Calculated properties

Calculations on the breakup of free NCl2⁻ (a cluster of weakly interacting fragments) into the NCl⁻ anion and neutral Cl with ωB97M-V//ωB97X-D3(BJ) (remark: not checked against measurements) yield an energy of dissociation at 0 K of 3.38 eV.

With DFT-PBEsol, we obtain for P_i migration in zinc-blende aluminum arsenide in F-43m (path: the lowest for long-range travel, charge -1) (remark: not checked against measurements) a lowest principal value of the migration dipole tensor, P_saddle − ⟨P_ground⟩ with the ground state averaged over its orientations (positive when it dilates the lattice) of -6.5 eV, an intermediate principal component of the activation elastic dipole, saddle point minus orientation-averaged ground state (positive if it expands the crystal) of -4.2 eV and a highest principal value of the activation elastic dipole tensor (saddle point minus orientation-averaged ground state, positive for expansion) of 9.4 eV.

With DFT-HSE06, we obtain for copper on the silicon site in zinc-blende Ge0.5Si0.5 (remark: a lower state may be missing; a charge may not be stable; a further charge may be stable; this method missed its lab check) a maximum stable charge state of 1 e.

With r²SCAN+rVV10, we obtain for a single Mo adatom on the Rh(100) surface (remark: the program warned about an electronic state) an adatom–surface-atom exchange energy of -0.539 eV.

With ωB97M-V with measured sublimation enthalpies, we obtain for the reaction Mo((CH3)3CN)2(N(CH3)2)2(g) + 3 CH3CH(CH3)OH(g) → Mo(s) + 3 CH3C(CH3)O(g) + 4 CH3NCH2(g) + 4 CH4(g) (remark: this method missed its lab check) a ΔH(298 K) of reaction of 2.17 eV.

With harmonic transition-state theory on RPBE//rev-vdW-DF2, we obtain for the reaction Si2Cl6* → 2 SiCl3* on Si-terminated hexagonal MoSi2(10-11) (remark: a lower path, on which other bonds change too, may exist; only an estimate, as no saddle converged; the reactant is unbound in this method, so this means little) a base-10 logarithm of the forward reaction rate constant in s⁻¹ at 200 °C of -5.6, a base-10 logarithm of the forward reaction rate constant in s⁻¹ at 300 °C of -2.3 and a base-10 logarithm of the forward reaction rate constant in s⁻¹ at 400 °C of 0.0.

With PBE0-D3(BJ), we obtain for gaseous Hf(nPr)(OMe)3 a Hf-C bond distance, center to ligand of 2.223 angstrom, a Hf-O bond distance, center to ligand of 1.911 angstrom, an IAO net atomic charge on the central hafnium atom of 1.52 e and a Bader charge of the central Hf atom of 2.56 e.

With RPBE//rev-vdW-DF2, we obtain for the reaction Cu(Me-amd)* → Cu* + Me-amd* on Al-terminated θ-CuAl2(001) (Me-amd: N,N'-dimethylacetamidinate) (remark: this method puts whole depositions too far uphill; the surface itself rearranges) a reaction energy for separately adsorbed reactants and products of -0.16 eV.

With r²SCAN+rVV10, we obtain for the antipolar Pbca phase of Hf0.5Zr0.5O2 with Sc substituted on 12.5% of the cation sites and 3.12% of the O sites vacant for charge compensation (unstressed, disorder represented by a single Hf14Zr14Sc4O62 quasirandom cell) an effective coordination number of scandium of 6.4, an average bond length of Sc of 2.138 angstrom, an effective coordination number of hafnium of 6.7, an average bond length of Hf of 2.125 angstrom, an effective coordination number of zirconium of 6.6 and an average bond length of Zr of 2.139 angstrom.

With r²SCAN+rVV10, we obtain for InMe3 adsorbed on hydroxylated anatase TiO2(001), with 4.7 terminal OH per nm² (molecular adsorption, coverage 0.78 nm⁻²) (remark: not checked against measurements; the real surface's reconstruction is left out) a binding energy to the surface (negative if bound) of -0.98 eV.

Calculations on a pair of neutral Na and Ca atoms in vacuum (lowest state found, φ defined by V(r) = (Z_1Z_2e²/4πε_0r)φ(r)) with scalar-relativistic r²SCAN (remark: not checked against measurements) yield a screening function χ at an internuclear separation of 0.9 Å of 0.0249, a screening function χ at an internuclear separation of 1 Å of 0.0196, a screening function χ at an internuclear separation of 1.1 Å of 0.0152, a screening function χ at an internuclear separation of 1.2 Å of 0.0116, a screening function χ at an internuclear separation of 1.3 Å of 0.00875 and a screening function χ at an internuclear separation of 1.4 Å of 0.00664.

Calculations on a defect pair of silicon on the aluminum site and an oxygen vacancy defect in alpha-aluminum oxide (charge -2, spin 1/2, about C1 symmetry, nucleus: Al with 5 O at 1.88 to 2.06 Å, 2.29 Å from the atom with the most spin) with r²SCAN on HSE06 geometries (remark: the isotropic part lacks core polarization) yield an isotropic ²⁷Al HFCC of 14.9 MHz and an axial part b of the aluminum-27 hyperfine interaction (A∥ = A_iso + 2b) of 3.70 MHz.

With CCSD(T)//ωB97X-D3(BJ), we obtain for the gas-phase dissociative ionization e⁻ + AlH2(iPr) → AlH2 + iPr⁺ + 2 e⁻ (remark: not checked against measurements) an Eth (thermochemical, 0 K) of 10.46 eV.

With DFT-HSE06, we obtain for wurtzite AlN doped with 4.17% Er on the cation sites (unstressed, disorder represented by a single Al46Er2N48 quasirandom cell) (remark: not checked against measurements) an a of 3.133 angstrom and a c-axis length of 4.997 angstrom.

Calculations on an O atom (bonded to 2 In and 1 Ga at 1.95 to 2.13 Å) in amorphous phase of In-Ga-Zn-O with 2:3:1 cation stoichiometry (undefected host, quenched structure no. 1) with LAK on r²SCAN geometries (remark: such values missed their lab check; a learned potential made the glass) yield a ¹⁷O quadrupole coupling constant (C_Q) of 5.63 MHz.

With DFT-r2SCAN, we obtain for wurtzite AlN doped with 50% Sc on the cation sites (no applied stress, one SQS realization with cell contents Al24Sc24N48, uniformly poled (one domain)) a piezoelectric constant e33 of 3.60 C/m2, a piezoelectric constant e31 of -0.85 C/m2, a piezoelectric constant e15 of -0.12 C/m2 and an effective thin-film piezoelectric coefficient e31,f of -4.68 C/m2.

Calculations on wurtzite Al0.83Sc0.17N doped with 12.5% In on the cation sites (zero stress, one Al34Sc8In6N48 SQS supercell, coherent switching path through the planar layered-hexagonal structure) with r²SCAN+rVV10 yield a volume per cation at the transition state of 21.88 Å3, a saddle-point c/a ratio of 1.281 and a calculated band gap (at the transition state) of 2.64 eV.

Calculations on an O atom (bonded to 1 In and 2 Ga; 2.84 Å from the defect) at an O vacancy (charge 0; the missing O was bonded to 2 In and 1 Ga; nearest metals In at 1.4 Å, Ga at 1.7 Å, In at 2.2 Å, Ga at 3.7 Å and Ga at 3.7 Å) in amorphous-phase InGaZnO4 with LAK on r²SCAN geometries (remark: such values missed their lab check; a learned potential made the glass) yield a ¹⁷O quadrupole coupling constant (C_Q) of 6.58 MHz.

Calculations on oxygen on the carbon site in 4H-silicon carbide (4H, hexagonal carbon site, +1 charge state with 1 unpaired electron, electron-phonon scattering neglected, isotropic average) with PBEsol (partly with r²SCAN force constants) + T-matrix and Boltzmann transport (remark: the same calculation in r2SCAN missed its lab check on dopants that give free carriers; the defect's scattering is probably a little low; leaves out scattering by the defect's spin or reorientation; rough, as it's largely extrapolated to long waves; from a small supercell, whose images affect the defect strongly) yield a κph (T = 300 K, n_def = 1 × 10²¹ cm⁻³) of 71.9 W/m·K.

Calculations on a free-standing 0.7 nm thick (10-10) film of ruthenium in P6_3/mmc (6 atomic layers, both surfaces Ru-terminated and cleaved 0.78 Å above the next layer, T = 300 K, transport along [0001]) with DFT-r2SCAN (remark: not checked against measurements; magnetic here, unlike the bulk, perhaps spuriously; functionals differ widely on its moments) yield a width-normalized ballistic conductance at ΔEF = -0.2 eV of 11.4 G₀/nm, a width-normalized ballistic conductance at ΔEF = -0.1 eV of 11.4 G₀/nm, a width-normalized ballistic conductance at ΔEF = +0.1 eV of 9.73 G₀/nm and a width-normalized ballistic conductance at ΔEF = +0.2 eV of 9.47 G₀/nm.

With LAK on r²SCAN geometries, we obtain for an O atom (bonded to 2 In, 1 Ga and 1 Zn; 2.95 Å from the defect) at an O vacancy (charge 0; the missing O was bonded to 2 In and 2 Zn; nearest metals In at 2.1 Å, Zn at 2.1 Å, Zn at 2.6 Å, In at 3.2 Å and In at 3.5 Å) in amorphous phase of In-Ga-Zn-O with 4:2:3 cation stoichiometry (remark: such values missed their lab check; a learned potential made the glass; it may ionize in a larger cell; includes a lasting rearrangement of the glass) a ¹⁷O quadrupole coupling constant (C_Q) of -2.72 MHz.

Calculations on gaseous Ir(O)H2 (name: dihydridooxoiridium) with CCSD(T)//ωB97X-D3(BJ) (remark: not checked against measurements) yield an IE_v of 9.71 eV, an adiabatic ionisation potential (AIP) of 9.10 eV, an EA_v of 2.05 eV, an EA_ad of 2.29 eV and an anion vertical detachment energy of 2.42 eV.

Calculations on interstitial Ru in amorphous W50Si20N30 (initially placed in the largest voids and relaxed, averaged over sites) with DFT-r2SCAN (remark: a learned potential made the glass) yield a net Bader charge on Ru at the saddle point of the lowest-barrier jump of -0.56 e, a QTAIM atomic volume of Ru at the saddle point of the hop with the smallest migration barrier of 16.6 Å3, a Ru magnetic moment at the saddle point of the easiest hop of 0.0 μB and a distance from Ru to its nearest atom at the easiest hop's saddle of 2.12 angstrom.

Calculations on the aqueous cleavage of the Si-Si bond of SiH-Si at a corner of a ten-atom cage cut from silicon and capped with H, as on a (111) face (a cluster model of silicon) by OH⁻ (3 further explicit waters, etchant at 1 mol/L, direct path with no adduct) with ωB97M-V/SMD//B3LYP-D4 (remark: this method missed its lab check) yield an in vacuo electronic energy contribution to the free energy of activation at 25 °C of -78.5 kJ mol⁻¹, a continuum solvation term of the activation Gibbs energy ΔG‡ at 25 °C of 83.1 kJ mol⁻¹, a ZPE contribution to ΔG‡ at 25 °C of 4.1 kJ mol⁻¹, a thermal enthalpy term ΔH‡_therm of the Gibbs energy of activation at 25 °C of -2.3 kJ mol⁻¹ and a −TΔ‡S (25 °C) of 60.8 kJ mol⁻¹.

With transition-state theory on HSE06-D3(BJ)//r²SCAN+rVV10, we obtain for the reaction [C2H3O2]* + Ru(tmm)(CO)3 → [C2H3O2]Ru(tmm)(CO)2* + CO (Ru(tmm)(CO)3 = tricarbonyl(trimethylenemethane)ruthenium) at a full inhibitor layer of acetic acid (bound by AcOH + OH* → C2H3O2* + H2O; 3.4 per nm²) on model native oxide of W: a-WO3, 4.1 OH nm⁻² (at a gas pressure of 10 Pa, in a 1.46 nm² simulation cell) (remark: not checked against measurements; an unconfirmed saddle; one patch of a glass that a learned potential made; with estimated vibrations) a log₁₀ of the net reaction rate per surface site (s⁻¹) at 150 °C, side reactions ignored of -16.3, a log₁₀ of the net reaction rate per surface site (s⁻¹) at 250 °C, side reactions ignored of -13.3 and a log₁₀ of the net reaction rate per surface site (s⁻¹) at 350 °C, side reactions ignored of -11.2.

Calculations on interstitial nitrogen in monoclinic zirconium dioxide (charge +2, spin 1/2, about C1 symmetry, nucleus: Zr with 7 O at 2.02 to 2.26 Å and 1 N at 2.61 Å, 2.61 Å from the atom with the most spin) with r²SCAN on HSE06 geometries (remark: the isotropic part is numerically unsure by about 3 MHz; the isotropic part lacks core polarization; in a test radical the isotropic part was over 25% off the all-electron value) yield an a_iso(⁹¹Zr) of -8.05 MHz.

With rev-vdW-DF2//r²SCAN+rVV10, we obtain for the reaction LaH2* + Cl* + H2(g) → LaH3* + HCl(g) at a top La atom (originally bonded to 8 Cl) on LaCl3(10-10) (1.96 nm² cell) (remark: not checked against measurements) a ΔE of ligand uptake of 2.16 eV.

With DFT-PBEsol, we obtain for cleavage through a sheet of Mg on Co sites in the (0001) plane of cobalt in P6_3/mmc (Mg coverage 4.78 atoms nm⁻² or 1 per 4 primitive 1×1 cells, no net cell charge, cleavage through a 1.98 Å interlayer gap) (remark: this method missed its lab check) a change in relaxed work of separation per Mg atom (bulk-to-surface segregation energy, negative if embrittling) of -1.53 eV and a change in relaxed work of separation ΔW_sep/W_sep,0 relative to the pure crystal of -23.1 %.

Calculations on carbon on the aluminum site in wurtzite aluminum nitride (charge -1, atom: C with 3 N at 1.58 to 1.59 Å and 2 Al at 2.21 to 2.23 Å, part of the defect) with r²SCAN ΔSCF (remark: such values missed their lab check) yield a C 1s XPS chemical shift vs. C on the N site (q = -1) of 5.50 eV, an initial-state contribution to the C 1s core-level shift relative to substitutional C on the N site in charge state -1 of 5.35 eV and a final-state screening term in ΔEB(C 1s) relative to C_N(q = -1) of 0.15 eV.

With r²SCAN-D4//ωB97X-D3(BJ), we obtain for dissociative electron capture by gaseous HfH2 to give HfH⁻ and atomic hydrogen (remark: not checked against measurements) an Eth (thermochemical, 0 K) of 2.47 eV.

Calculations on the reaction CHO2* → CHO* + O* at a full inhibitor layer of HCOOH (bound by HCOOH → CHO2* + ½ H2; 5.6 per nm²) on TiN (100), bare (1.78 nm² supercell) with r²SCAN+rVV10 (remark: this method missed its lab check on layers' densities and losses; the products may lie far above their lowest places) yield a reaction energy to the adsorbed products of 2.28 eV.

With CCSD(T)//ωB97X-D3(BJ), we obtain for the gas-phase dissociative electron attachment e⁻ + InH2(OMe) → InH(OMe) + H⁻ (remark: not checked against measurements) an Eth (thermochemical, 0 K) of 2.24 eV.